First-principles data

Sn2VMo2S10 [P-3m1, no. 164]; PBEsol+DMFT; largest lasting moment of a d shell in the paramagnet: 1.001 μB; largest instantaneous moment of a d shell: 1.964 μB; mass enhancement of the quasiparticles: 1.732